Calculated properties

crystal	symmetry	method	remark	highest zone-center phonon frequency [cm⁻¹]
Al1 Cu2 Ga1 Te4	I-4	PET-OMat-S+D3(BJ) (machine-learned potential)	without LO-TO splitting	311